Calculated properties

Task: estimate the HISS result for Sn2CP4 in Aea2, #41.
Answer: calculated energy band gap 0.79 eV

Task: estimate the r2SCAN result for BaMg2Au in R3m.
Answer: length of lattice vector a 4.842 Å, unit cell dimension c 17.88 Å, mass density 5.255 g/cc and mean nearest-neighbour distance 2.963 Å

Q: What does PET-OMAD-S (machine-learned potential) give for HfSi3O8 in Immm, #71 (remark: doubtful: the cell and its end members may not have kept one structure)?
A: The mixing energy relative to SiO2 and HfO2 in the P42/mnm structure is 154.6 meV atom⁻¹.

Q: What does LDA give for InGa3As2SbP in Pm, #6?
A: The E_f is -0.22 eV atom⁻¹.

Task: estimate the r2SCAN0 result for AuBGeO4 in I-4, #82 (keeping the AgBGeO4 lattice).
Answer: calculated smallest valence-to-conduction band gap at the same k-point 3.516 eV

Task: estimate the PBEsol result for MgMoN2 (magnesium molybdenum nitride) in P6_3/mmc, #194 (sheared by +6.75% between the [0001] and [11-20] axes) (remark: without LO-TO splitting).
Answer: highest phonon wavenumber at q = 0 (without LO–TO splitting) 802 1/cm

Task: estimate the PBEsol result for the Hf-Cu compound Hf3Cu2 in I4/mmm, #139 (under 4 GPa pressure).
Answer: density of states within about 0.2 eV of the Fermi energy 0.718 states/eV per atom

Q: What does HSE06 give for Mg2Cd2SeS3 in Pmm2, #25?
A: The calculated energy band gap is 1.72 eV.